Computed values

trigonal RbScHgBr6 in P312, (11-20)-oriented surface, 14.1 Å thick film by r2SCAN → surface energy σ 0.10 J/m²
cubic SrCaSi in F-43m, (110)-oriented surface, 10.4 Å thick film by MACE-MPA-0 (machine-learned potential) → surface energy σ 0.61 J/m²
RuNi5 in Pmmn, (010) surface, 15.0 Å film by r2SCAN+rVV10 (remark: doubtful: it includes the strain energy of another functional's geometry) → surface energy σ 2.75 J/m²
GdPt2Ge2 in P4/nmm, (100) surface, 6.4 Å film by r2SCAN → surface energy σ 1.19 J/m²
Y2OS2 in P21/c, (001) surface, 10.1 Å film by r2SCAN → surface energy σ 0.87 J/m²
hexagonal CoNi in P-6m2, (11-20)-oriented surface, 4.9 Å thick film by MEAM (force field) → surface energy σ 1.99 J/m²
tetragonal LaCuAlSi2 in I-4m2, (100)-oriented surface, 4.1 Å thick film by r2SCAN+SOC → surface energy σ 1.21 J/m²
BeCN2 in I-4m2, (100) surface, 11.8 Å film by WC (remark: doubtful: it includes the strain energy of another functional's geometry) → surface energy σ 0.48 J/m²
trigonal BaLaPd2Sb2 in P-3m1, (11-20)-oriented surface, 4.6 Å thick film by PBEsol → surface energy σ 0.95 J/m²
monoclinic ZrCoSi in P21/m, (010)-oriented surface, 5.7 Å thick film by PBEsol → surface energy σ 2.65 J/m²
tetragonal Ti2TaBi in P4/mmm, (110)-oriented surface, 12.3 Å thick film by HSE06 (remark: doubtful: it includes the strain energy of another functional's geometry) → surface energy σ 1.34 J/m²
MoPd8 in I4/mmm, (110) surface, 11.6 Å film by PBEsol → surface energy σ 1.77 J/m²